We ran r2SCAN meta-GGA on the (110) surface of NbW2Si6 (I4/mmm) (9.1 Å film) and found that its density of states within about 0.2 eV of the Fermi level is 0.493 states/eV per atom.

When Sc3RuGa2Al3 (P-62m) is calculated with DFT (PBEsol), the density of states within about 0.2 eV of the Fermi level is 0.563 states/eV per atom, the shear modulus (Hill average) is 67.70 GPa, the Young's modulus (Hill average) is 167.5 GPa, the elastic constant C11 is 180.5 GPa, the elastic constant C12 is 60.28 GPa and the elastic constant C13 is 73.09 GPa.